{"compound": "α-cristobalite SiO2(101) with 4.9 single silanols per nm²", "system": "surface O atom (bonded to H and Si, and to Zr of the adsorbate; level with the adsorbate-free surface's top heavy atom) beside the adsorbed product of the step O-Zr(NEtMe)3* + H2O → O-Zr(NEtMe)2(OH)* + HNEtMe (earlier: Zr(NEtMe)4 binds at O-H and loses NEtMe as HNEtMe), coverage 0.61 per nm²", "method": "r2SCAN ΔSCF on r2SCAN+rVV10 geometries", "remark": "its lab check passed, but had no case like this; the product may have lower forms", "O 1s XPS binding energy referred to the vacuum level of the surface before adsorption and calibrated to a single measured peak [eV]": 538.95, "O 1s binding energy shift relative to the substrate peak [eV]": 0.98, "O 1s BE shift from the substrate line (initial-state part only) [eV]": 0.80, "O 1s core-level shift from the substrate line (final-state part only) [eV]": 0.18}